Computed values

Q: What does VASP (PBE) give for the Al epilayer grown at 3 monolayers/s on a −2%-strained Al(100) substrate held at 290 K?
A: The step-descent barrier is 0.279 eV, the log10(island count per cm2) is 12.85, the seed-layer fraction not covered at 1 monolayers is 3.04 % and the atoms exchanged into the seed is 0.0 %.

Q: What does GGA-PBE give for Ag deposited at 297 K and 0.5 ML/s on Pd(100) under +2% strain?
A: The step-descent barrier is 0.493 eV.